Calculations on a single F adatom on a MoSe2 monolayer with r²SCAN+rVV10 (remark: this method missed its lab check on barriers; the program warned about an electronic state) yield a surface migration energy by the hopping mechanism, easiest direction of 0.363 eV.

With r²SCAN+rVV10, we obtain for an isolated Mo atom on Ru(0001) precovered with 1/4 monolayer of I (remark: not checked against measurements; the search for paths was incomplete; the slab's magnetism may be an artefact; the added element's arrangement is assumed) a surface migration energy by the hopping mechanism, easiest direction of 0.562 eV.

With RPBE, we obtain for an isolated Ga adatom on clean Ta-terminated θ-TaN(0001) (remark: the same calculation in r2SCAN+rVV10 missed its lab check on barriers) a surface migration energy by the hopping mechanism, easiest direction of 0.189 eV.

With RPBE, we obtain for a single Pt adatom on Ta(110) under 1.5% of biaxial tension (remark: not checked against measurements) a surface migration energy by the hopping mechanism, easiest direction of 0.622 eV.

With r²SCAN+rVV10, we obtain for a single Ru adatom on two layers of pseudomorphic Zn on Cu(100) (remark: not checked against measurements; the search for paths was incomplete; a lower site may have been missed; the adatom is metastable, as it's lower once it enters or rearranges the surface; it may sink or react before it hops; the adatom is partly embedded, or the surface buckles under it; probably depends on the cell's size; the added element's arrangement is assumed) a surface migration energy by the hopping mechanism, easiest direction of 0.389 eV.

Calculations on a single Ni adatom on monolayer h-BN under 3% of biaxial tension with HSE06//r²SCAN+rVV10 (remark: the same calculation in r2SCAN+rVV10 missed its lab check on barriers; it may desorb before it hops) yield a surface migration energy by the hopping mechanism, easiest direction of 0.384 eV.

With rev-vdW-DF2, we obtain for a single Ge adatom on bare WC(0001), ending in W (remark: the same calculation in r2SCAN+rVV10 missed its lab check on barriers) a surface migration energy by the hopping mechanism, easiest direction of 0.363 eV.

Calculations on a single Cu adatom on Al(111) with Pb in a quarter of its top layer with r²SCAN+rVV10 (remark: not checked against measurements; the adatom is metastable, as it's lower once it enters or rearranges the surface; the added element's arrangement is assumed) yield a surface migration energy by the hopping mechanism, easiest direction of 0.783 eV and a surface exchange barrier of 0.500 eV.

With r²SCAN+rVV10, we obtain for a single Re adatom on Au(111) (remark: this method missed its lab check on barriers) a surface migration energy by the hopping mechanism, easiest direction of 0.123 eV and a surface exchange barrier of 0.472 eV.

With r²SCAN+rVV10, we obtain for a single Nb adatom on W(211) (remark: this method missed its lab check on barriers; the program warned about an electronic state; the slab's magnetism may be an artefact) a surface migration energy by the hopping mechanism, easiest direction of 0.669 eV, a second-lowest directional hopping barrier for surface diffusion of 2.964 eV and a surface exchange barrier of 2.102 eV.

With r²SCAN+rVV10, we obtain for a single Fe adatom on bare TiC(100) (remark: this method missed its lab check on barriers) a surface migration energy by the hopping mechanism, easiest direction of 0.190 eV.

Calculations on an Os monomer on the bare TiN(111) surface with Ti termination with r²SCAN+rVV10 (remark: this method missed its lab check on barriers; the program warned about an electronic state; the slab's magnetism may be an artefact) yield a surface migration energy by the hopping mechanism, easiest direction of 0.370 eV.

Calculations on a single Si adatom on Ni(100) with RPBE (remark: the same calculation in r2SCAN+rVV10 missed its lab check on barriers) yield a surface migration energy by the hopping mechanism, easiest direction of 0.976 eV and a surface exchange barrier of 0.696 eV.

With DFT (PBEsol), we obtain for Nb_1 on Ir(111) (remark: the same calculation in r2SCAN+rVV10 missed its lab check on barriers) a surface migration energy by the hopping mechanism, easiest direction of 0.514 eV.

Calculations on Cl_1 on Ag(100) with r²SCAN+rVV10 (remark: this method missed its lab check on barriers) yield a surface migration energy by the hopping mechanism, easiest direction of 0.155 eV.

With r²SCAN+rVV10, we obtain for C_1 on Nb(100) (remark: this method missed its lab check on barriers) a surface migration energy by the hopping mechanism, easiest direction of 1.896 eV.